Calculated properties

cubic silicon in Fd3̄m, platinum replacing silicon at the Shockley partial of 30° character, Burgers vector 1/6⟨112⟩, line along ⟨110⟩, glide plane (111), core structure: glide set, with its core atoms paired along the line, one defect per 15.4 Å of line | HSE06 on r2SCAN geometries (remark: not checked against measurements) | Fermi level above the bulk VBM at which the defect in the bulk changes between charge states 0 and -1: 0.88 eV
cubic gallium(III) arsenide in F4̄3m, substitutional S on the As site at the As-core 90° Shockley partial, Burgers vector 1/6⟨112⟩, line along ⟨110⟩, glide plane (111), core structure: glide set, with the double-period reconstruction, one defect per 16.0 Å of line | HSE06 on r2SCAN geometries (remark: not checked against measurements; includes the potential of a charged line, which depends on the cell) | Fermi level above the bulk VBM at which the defect at the core changes between charge states +1 and -1: 0.38 eV | Fermi level above the bulk VBM at which the defect at the core changes between charge states -1 and -3: 0.90 eV